Computed values

- initially bare rutile SnO2(110), after replacing 3.1 O per nm² by 2 F each, 1.29 nm² cell: r2SCAN+rVV10 (remark: from a provisional projection; sensitive to the slab's thickness) mean F-Sn ICOHP (added F bonded to 2 Sn) -3.72 eV, mean F-Sn bond order ICOBI (added F bonded to 2 Sn) 0.34
- InGaZnO4 (P2/m), N on O's site next to a vacancy of Zn, with its cations ordered, on the O site with 3 In + 1 Zn neighbours at a mean 2.12 Å, and after taking an electron on the O site with 2 Ga + 2 Zn neighbours at a mean 1.99 Å, net spin 0 μB at charge +3 and 1 μB at charge +2: r2SCAN meta-GGA (remark: it has rearranged away from the named sites; the same atoms are lower as another defect; such barriers missed their lab check, and real ones can be far lower) classical capture barrier from the configuration-coordinate curves (hole capture at charge +2) 0.07 eV
- amorphous Ga-Zn oxide (Ga:Zn = 2:1), Ga atom (bonded to 4 O; 2.83 Å from the defect) at an O vacancy (charge +2; the missing O was bonded to 2 Ga and 1 Zn; nearest metals Zn at 1.9 Å, Ga at 2.5 Å, Ga at 2.8 Å, Ga at 2.8 Å and Ga at 3.2 Å): r2SCAN meta-GGA (remark: not checked against measurements; a learned potential made the glass; without the cell's charged background, about 0.2 eV higher per unit of positive charge; with the core hole its sign may differ) initial-state Ga 1s binding-energy shift (relative to its element's mean in the defect-free film) 0.29 eV, initial-state Ga 1s binding-energy shift (relative to the same atom without the defect) 0.10 eV
- NH2/NH-terminated β-Si3N4(0001) with 6.0 NH2 nm⁻² and 6.0 NH nm⁻², C atom (in C2CoNO3; bonded to O and Co; one of 2 alike) of the adsorbed product of the step Co(CO)3(NO) → Co(CO)2(NO)* + CO, adsorbate coverage of 0.67 per nm²: HSE06 ΔSCF on r2SCAN+rVV10 geometries (remark: not checked against measurements; the product may have lower forms; less sure, as electrons probably drifted into a level that the hole pulls down) core-level C 1s binding-energy shift (relative to C bonded to O and Co in gaseous Co(CO)3(NO)) -2.81 eV
- SiO2(101) (α-cristobalite, 4.9 single silanols/nm²), reaction O-Si(SiCl3)Cl2* + H2O2 → O-Si(SiCl3)Cl(OOH)* + HCl (co-reactant's ligand exchange; following O-H* + Si2Cl6 → O-Si(SiCl3)Cl2* + HCl; the grafted Si is bonded to one O of the surface; SiCl3 = trichlorosilyl), 1.63 nm² surface cell: rev-vdW-DF2//r2SCAN+rVV10 (remark: r2SCAN+rVV10 missed its lab check on barriers) activation barrier (from the adsorbed state) 0.80 eV, transition-state energy (relative to the separated reactants) 0.17 eV, reverse barrier (from the adsorbed products) 0.61 eV, overall barrier (largest rise from any state to a later one, desorption included) 0.80 eV
- amorphous oxide with a metal composition of In:Ga:Zn = 2:1:2, O atom (bonded to 1 In, 1 Ga and 2 Zn; 3.32 Å from the defect) at interstitial H (charge +1; as a hydroxyl; nearest metals In at 2.6 Å, Zn at 2.7 Å, In at 2.7 Å, Ga at 2.7 Å and In at 3.0 Å): r2SCAN meta-GGA (remark: not checked against measurements; a learned potential made the glass; without the cell's charged background, about 0.2 eV higher per unit of positive charge; with the core hole its sign may differ) initial-state O 1s binding-energy shift (relative to its element's mean in the defect-free film) 0.34 eV, initial-state O 1s binding-energy shift (relative to the same atom without the defect) 0.13 eV
- baddeleyite (ZrO2), gallium dopant on a zirconium site, charge 0, spin 1/2, about C1 symmetry, nucleus: Zr with 7 O at 2.05 to 2.29 Å, 2.29 Å from the atom with the most spin: DD-PBE0 on HSE06 geometries (remark: a lower, rearranged state exists; the isotropic part is numerically unsure by about 3 MHz; the isotropic part lacks core polarization) isotropic ⁹¹Zr hyperfine coupling a 8.66 MHz
- hydroxylated monoclinic HfO2(-111), with 2.3 terminal OH and 2.3 bridging OH per nm², band of the O-H stretch of weakly hydrogen-bonded OH bonded to Al and Hf (one mode per cell) at the reacting site after the step O-H* + AlEt3 → O-AlEt2* + C2H6, 1.3 nm² cell: r2SCAN+rVV10 (remark: not checked against measurements; the product may have lower forms) infrared intensity (per cell, field normal to the surface) 4.0 km/mol